Cs2BaI4 (C2, no. 5) | DFT-r2SCAN | volume: 50 Å³/atom
AlTaWO7 (P-1) | r2SCAN+rVV10 | energy of formation: -2.9 eV/atom
W4Sb2Se11 (P1) | optB86b-vdW | energy of formation: -0.4 eV/atom
CsCe(BO3)(CO3) (P2/c, no. 13) | r2SCAN+rVV10 | calculated least direct gap: 1.55 eV
AgSbTeO6 (112) surface (Imma, no. 74) | DFT-r2SCAN | surface energy: 1.2 J/m2
La2Sn2O5 (Cmme, no. 67) | r2SCAN+rVV10 | net moment: 0.0 μB/atom
ZrNb3Mn6Fe2 (11-22) surface (P3m1, no. 156) | DFT-r2SCAN | surface energy: 2.2 J/m2
Ba2Cu2Se3 (Pbam) | DFT-HSE06 | energy of formation: -1.4 eV/atom
FePaO4 (I4_1/amd, no. 141) | DFT-r2SCAN | density: 7.19 g/cm³ | energy above competing phases: 35 meV/atom | cohesive energy: 6.65 eV/atom
La2PtO5 (P2_1, no. 4) | DFT-r2SCAN | net moment: 0.0 μB/atom
HfTiSe3 (P-31c, no. 163) | r2SCAN+rVV10 | net moment: 0.0 μB/atom
CoAlO3 (R32), no spin | DFT-r2SCAN | density: 5.25 g/cm³ | cohesive energy: 5.66 eV/atom
HfCuAg2 (P4/nmm) | DFT-r2SCAN | volume: 17 Å³/atom
WReC (P63mc) | DFT-r2SCAN | shear modulus: 173 GPa | Young's modulus: 452 GPa
LiFeAlH6 (P312, no. 149) | DFT-r2SCAN | energy of formation: -0.2 eV/atom
wurtzite magnesium telluride (10-10) surface | r2SCAN+rVV10 | surface energy: 0.4 J/m2
ordered NbAs0.5P0.5 (011) surface (Pmn2_1, no. 31) | DFT-PBEsol | surface energy: 1.6 J/m2
CsTlMnCl6 (F-43m, no. 216) | DFT-HSE06 | energy of formation: -1.3 eV/atom
PbGeI3 (P-3m1, no. 164) | r2SCAN+rVV10 | energy of formation: -0.5 eV/atom
Cu2Ge2O5 (P-1, no. 2) | DFT-r2SCAN | volume: 12 Å³/atom
La3MoS6 (Pmc21) | r2SCAN+rVV10 | density: 5.21 g/cm³ | energy above competing phases: 49 meV/atom | cohesive energy: 5.80 eV/atom
ScFeGe (21-31) surface (P-62m, no. 189) | DFT-r2SCAN | surface energy: 1.6 J/m2
HfTi2O5 (P2_1/c, no. 14) | r2SCAN+U | density: 6.63 g/cm³ | energy above competing phases: 26 meV/atom
Sr3SnO4 (I-43m) | DFT-r2SCAN | density: 5.37 g/cm³ | energy above competing phases: 56 meV/atom | cohesive energy: 5.09 eV/atom
Mo2Si2O7 (P2_1/c, no. 14) | r2SCAN+U | bulk modulus: 165 GPa
Mo2Se5 (P1, no. 1) | r2SCAN+rVV10 | volume: 22 Å³/atom
Rb2HfTeO6 (210) surface (Fm-3m, no. 225) | r2SCAN+rVV10 | surface energy: 1.4 J/m2
CoGa4Al (I4/mcm) | DFT-r2SCAN | net moment: 0.0 μB/atom
Fe12Pd4N3 (Pmm2, no. 25) | DFT-r2SCAN | density: 8.46 g/cm³ | energy above competing phases: 21 meV/atom | cohesive energy: 4.68 eV/atom | states at Fermi level: 0.53 per eV per atom
Ni2PdSnO5 (P1, no. 1) | r2SCAN+U+rVV10 | volume: 12 Å³/atom
YIn3N4 (P3m1, no. 156) | DFT-r2SCAN | net moment: 0.0 μB/atom
ScCoNi3As4 (R3m, no. 160) | r2SCAN+rVV10 | volume: 15 Å³/atom